Simulation summary

LaZnPO (P4/nmm), Al substituting for Zn, under -2.4% of biaxial strain in the (001) plane (on the ordered crystal's own axes), 1 in 8; GGA-PBE; lattice constant a: 3.948 Å; lattice parameter c: 9.085 Å; mean dopant–neighbour distance over the 8 closest atoms: 2.626 Å; volume change per atom: -0.529 %